According to r²SCAN, the (100) face of melilite-type MgSr2Si2O7 (O-terminated, with Sr beneath) has an out-of-plane displacement of outer oxygen atoms (positive away from the slab centre) of -0.15 Å.
At the HSE06 level, the (100) surface of MgZnS2 (Pmc21) (ending in ZnS over MgS, from the bulk band edges) shows an ionization energy of 7.36 eV.